* ZrNbO$_4$F [P222$_1$, orthorhombic], temperature: 300, carriers: electrons, doping: 19: r2SCAN's bands with HSE06's correction to the gap (with spin-orbit coupling) calculated band gap with SOC 4.80 eV